Sc2PtPdGa4, thin film exposing the (010) face, about 8 Å thick (on the ordered crystal's own axes), with Al for the outermost Ga | HISS | vacuum work function: 4.5 eV
PdNi2Al3 [P4/mmm], (101) surface, 5.5 Å film | optB86b-vdW | vacuum work function: 4.5 eV
TiV2Se6, Bi-for-vanadium substitution in a sheet, 1 in 6 | HSE (remark: doubtful: this k-mesh is coarse for a metal) | vacuum work function: 5.5 eV
AuBi [P6_3/mmc], (10-10)-oriented surface, 15.9 Å film | HSEsol | vacuum work function: 4.1 eV
MnFe2PdNi2 [P4mm], (110)-oriented surface, 5.5 Å film | GGA-PBEsol | vacuum work function: 4.7 eV
Y2CI2, Hf substituting for Y in a sheet, 1 in 14 | HISS (remark: doubtful) | vacuum work function: 4.3 eV
Cs4RbCuSb2 [R-3m], (10-10)-oriented surface, 9.1 Å film | mBEEF | vacuum work function: 1.7 eV
ScAgZn2 [Fm-3m], (110)-oriented surface, 9.0 Å film | r²SCAN | vacuum work function: 3.9 eV
TaRu2 [I4_1/amd], (001)-oriented surface, 12.0 Å film | HSE (remark: doubtful) | vacuum work function: 5.0 eV
NbS2, vanadium-for-Nb substitution in a sheet, 1 in 12 | DFT-LDA (remark: doubtful) | vacuum work function: 5.5 eV
HfGe, thin film exposing the (001) face, about 10 Å thick | HSE | vacuum work function: 3.5 eV
BaAu3Ge, thin film exposing the (100) face, about 12 Å thick (on the ordered crystal's own axes) | r²SCAN | vacuum work function: 3.8 eV
FrCuF3 [I4/mcm], (100)-oriented surface, 13.3 Å film | vdW-DF2 | vacuum work function: 6.6 eV
KPtF6, thin film exposing the (11-20) face, about 7 Å thick, with H for the outermost F | HSE | vacuum work function: 7.9 eV
Fe2PtPd [P4/mmm], (110) surface, 7.6 Å film | HISS (remark: doubtful: the run may have ended in a false, metastable or unconverged electronic or spin state) | vacuum work function: 4.6 eV
NiAg2Cu4 [I4mm], (100)-oriented surface, 6.9 Å film | GGA-PBEsol (remark: doubtful: the cells may differ in a second way, such as a distortion that only some of them made, so their differences needn't come from the stated change) | vacuum work function: 4.4 eV
Sc5SbSe5, thin film exposing the (100) face, about 12 Å thick (on the ordered crystal's own axes), with Al for the outermost Sc | vdW-DF2 | vacuum work function: 5.6 eV
B19 VPt [Pmma], (001) surface, 4.7 Å film | r2SCAN+SOC | vacuum work function: 5.1 eV
LaZrCu [Cmcm], (001)-oriented surface, 9.9 Å film | BLYP | vacuum work function: 2.3 eV
PdHg [P2_13], (001)-oriented surface, 13.0 Å film | WC | vacuum work function: 3.7 eV
PdPb2, thin film exposing the (100) face, about 14 Å thick, with Sn for the outermost Pb | r2SCAN+SOC | vacuum work function: 4.3 eV
TiTaNbIr [F-43m], (110)-oriented surface, 8.9 Å film | r²SCAN | vacuum work function: 4.5 eV
Mn [P6_3/mmc], (0001)-oriented surface, 4.0 Å film | HSE | vacuum work function: 4.7 eV; vs lab value: Mn (I-43m): work function = 4.1 eV (photoelectric)
MgZrRhZn [F-43m], (110)-oriented surface, 9.1 Å film | GGA-PBEsol | vacuum work function: 3.8 eV
InGa3 [I4/mmm], (100)-oriented surface, 8.1 Å film | GGA-PBEsol | vacuum work function: 4.2 eV
Ag3Te [P6_3/mmc], (11-20)-oriented surface, 9.2 Å film | r²SCAN | vacuum work function: 4.7 eV
BaAg4Sb2 [P4_2/mnm], (100)-oriented surface, 12.7 Å film | vdW-DF3-opt2 | vacuum work function: 4.4 eV
Ti6ZnAs2 [P-62m], (10-10)-oriented surface, 5.9 Å film | r2SCAN+D3(BJ) | vacuum work function: 4.0 eV
Cu2Zn3 [Fdd2], (100)-oriented surface, 4.3 Å film | HSEsol | vacuum work function: 4.5 eV
CaLa2Zn [Immm], (001)-oriented surface, 12.3 Å film | N12 | vacuum work function: 2.3 eV
Fe2CoPt [I-4m2], (100)-oriented surface, 5.4 Å film | GGA-PBEsol | vacuum work function: 4.8 eV
Y3NiCu2Al3 [P-62m], (10-10)-oriented surface, 12.0 Å film | GGA-PBEsol | vacuum work function: 3.1 eV